Calculated properties

| Crystal | System | Theory | Remark | Bond distance of the new O–Ti bond in the final state [Å] | Bond distance of the new H–O bond in the final state [Å] |
|---|---|---|---|---|---|
| bare rutile-phase TiO2(110) slab | ligand transfer O* + Hacnac → O-H* + acnac* (acnac = 4-iminopent-2-en-2-olate), which hands acnac to a top Ti atom (originally bonded to 5 O), surface unit cell of 1.15 nm² | r²SCAN+rVV10 | sensitive to the slab's thickness | 1.93 | 0.97 |